Simulation summary

substitutional W on the Ir site at the Σ3 (112)[1-10] symmetric tilt grain boundary of CsCl-type IrAl (solute concentration at the boundary of 1 atom/0.88 nm²) was studied in r2SCAN (remark: not checked against measurements), where its ΔE_seg,surf vs substitutional site in bulk IrAl, most stable site on either fracture surface, negative if bound equals 0.30 eV. Within r2SCAN, Al-site P at the commensurate IrAl(110)/TaN(0001) heterointerface, with TaN in the WC structure type and Ta-terminated (1.14 nm² of interface per solute atom, surface cell ratio 9:16, relative rotation 5.9°, residual TaN strain -0.4% / -4.2%) (remark: not checked against measurements; an idealized interface, with no sites tried inside the TaN; the host has moments that may be an artifact; the conductor would break within itself first) is found to have an E_seg^FS, substitutional solute from bulk IrAl to the IrAl fracture surface (negative = bound) of -2.98 eV. the Cu_Ir substitutional defect at the coincidence interface between IrAl(110) and O-terminated SiO2(0001) (α-quartz) (1.27 nm² of interface per solute atom, surface cell ratio 10:6, relative rotation 0°, residual SiO2 strain 1.4% / -0.6%) was studied in r2SCAN (remark: not checked against measurements; an idealized interface, with no sites tried inside the SiO2; the partner has distorted; the host has moments that may be an artifact; the conductor would break within itself first; the fracture surfaces are metastable; the bare oxygen-rich face may have a lower form), where its E_seg^FS, substitutional solute from bulk IrAl to the IrAl fracture surface (negative = bound) equals -1.94 eV.